DFT results

Task: estimate the r2SCAN+rVV10 result for single Ag atom on Se-deficient freestanding monolayer 1T-HfSe2, with a closest pair of Se atoms removed from the top and bottom surfaces (where the adatom comes to rest).
Answer: Ag Bader charge -0.48 e and shortest silver–hafnium distance 2.87 Å

Q: What does r²SCAN give for an O atom (bonded to 1 In and 3 Zn; 3.18 Å from the defect) at interstitial H (charge +1; as a hydroxyl; nearest metals Ga at 2.5 Å, Zn at 2.5 Å, Zn at 2.7 Å, Ga at 2.8 Å and Ga at 3.0 Å) in amorphous InGaZnO4 (remark: not checked against measurements; a learned potential made the glass; includes a lasting rearrangement of the glass; without the cell's charged background, about 0.2 eV higher per unit of positive charge; with the core hole its sign may differ)?
A: The initial-state oxygen 1s core-electron binding energy minus its mean value in the film without defects is 0.09 eV and the change in the atom's initial-state O 1s binding energy on introducing the defect is 0.01 eV.

Q: What does LC-ωPBE-D3(BJ)/SMD//B3LYP-D4 give for the aqueous reaction Y(OH)2(H2O)-OSi(OH)3 + HCl (Y–O cleavage, Y silicate cluster model) (with 3 extra waters treated explicitly, 1 mol L⁻¹ preassembled etchant, metal first coordinates the incoming group) (remark: this method missed its lab check; the metal has fewer neighbors than in many solids, so may react far more easily than its film; the metal may hold too few waters; ωB97M-V's barriers on metals are below measured ones; forms with a further bridge, which can be much lower, were left out)?
A: The free energy of activation ΔG_act (25 °C, max. rise from reactants or any prior minimum) is 35.9 kJ mol⁻¹ and the log10 k (Eyring, per bond, k in s⁻¹, 25 °C, 1 M preassociated etchant) is 6.5.

Task: estimate the HSE06 result for a pair made of a substitutional Sn atom and the vacancy (Sn_{Si}–V_{Si}) in diamond cubic silicon (space group Fd-3m) (total magnetization (μB): 1 for q = +1, 2 for q = 0) (remark: it has rearranged away from the named sites; the spin is unsure; such barriers missed their lab check, and real ones can be far lower).
Answer: Marcus barrier for hole capture in charge state 0 0.21 eV